Calculated properties

evGW@r2SCAN run on tin dibromide (SnBr₂) (space group Pnma) finished: calculated band gap = 3.83 eV [measured: band gap = 3.4 eV]
DFT (LDA) run on BiMg₆SbN (space group F4̄3m), biaxially strained by +2% in the (001) plane finished: calculated band gap = 0.00 eV